| Crystal | Symmetry | System | Functional | Remark | Result | experiment |
|---|---|---|---|---|---|---|
| monoclinic KY2NbO6 | C2/m | - | DFT-HSE06 | - | crystallographic density Dx 4.845 g/cc; average nearest-neighbor distance 2.072 Å; a-axis length 12.25 Å; unit cell dimension b 5.551 Å; cell parameter along the c axis 8.504 Å; β (conventional cell) 105.8 ° | - |
| MoSn2 | I4/mcm | - | DFT-r2SCAN | doubtful | c-axis unscreened plasma energy 2.747 eV; ρ0 × λ (∥ c) 29.59 10⁻¹⁶ Ω m² | - |
| orthorhombic AgPdSn | Amm2 | on the lattice of AgInSn | r2SCAN+SOC | - | electronic DOS in a window of about ±0.2 eV centered on the Fermi energy 0.378 states/eV per atom; Fermi velocity averaged over the Fermi surface 7.750 10⁵ m/s | - |
| CdTe | - | +0.8% uniaxial strain along [110] | DFT (LDA) | - | calculated direct gap Eg,dir 0.552 eV | unstrained CdTe (F-43m): band gap = 1.45 eV (298 K) |
| tetragonal Ti2TaBi | P4/mmm | - | HSE12s | without LO-TO splitting | highest optical phonon frequency at Γ 249 1/cm | - |
| monoclinic Pb3Zn3Te5Se | Cm | - | DFT-HSE06 | - | calculated VBM–CBM gap 0.88 eV | - |
| trigonal GeAs4STe6 | P-3m1 | - | r2SCAN+rVV10 | - | ΔEf -0.02 eV/atom | - |
| Y3ZrN4 | Cmmm | - | PET-OMat-S (machine-learned potential) | - | ΔEf -1.82 eV/atom | - |
| monoclinic NaLa2RbTe4 | P2/m | - | DFT-HSE06 | without LO-TO splitting | highest optical phonon frequency at Γ 151 1/cm | - |
| tetragonal Sc2Au3Ag | P4mm | - | SCAN+rVV10 | - | volume 17.9 A^3/atom | - |
| monoclinic Y2BiSbSe6 | Pm | - | DD-RSH-CAM+SOC | - | calculated VBM–CBM gap 1.04 eV | - |
| monoclinic Hg2Zn2Se3Te | Pm | - | Stillinger-Weber (force field) | without LO-TO splitting | highest optical phonon frequency at Γ 304 1/cm | - |
| monoclinic Zr2NbTiSi4 | Pm | - | DFT-PBEsol | - | lowest q = 0 optical phonon frequency ν_opt (minus sign if imaginary) 150.6 1/cm; EPC constant λ 0.366; electron mean free path λ (300 K) 6.442 nm | - |
| cubic CdO | Pm-3n | - | DFT-HSE06 | - | calculated direct gap Eg,dir 1.577 eV | CdO (Fm-3m): smallest direct gap = 2.28 eV |
| rhombohedral KAlSe2 | R-3m | - | AM05 | doubtful: it includes the strain energy of another functional's geometry | ΔEf -1.00 eV/atom | - |
| beta-SiC | - | +2.25% shear strain between [110] and [001] | AK13 | - | average high-frequency dielectric constant 6.392; direction-averaged n(0) 2.528 | unstrained SiC (3C (β), F-43m): refractive index = 2.63 (at 671 nm, approximate); unstrained SiC (3C, F-43m): electronic permittivity = 6.52 |